DFT results

When orthorhombic CaMnO₃ (space group Pnma) is calculated with r2SCAN+U, the volume is 10.3 Å³/atom. We ran r2SCAN+U on NiAs2O4 (space group P42/mbc) and found that its mean surface energy of the equilibrium shape is 0.44 J/m², its share of the equilibrium shape on its main form of face is 52 %, its flatness of the equilibrium shape is 1, its elongation of the equilibrium shape is 1.85, its sphericity of the equilibrium shape is 0.86 and its formation energy of a 5 nm particle is -1.306 eV per atom.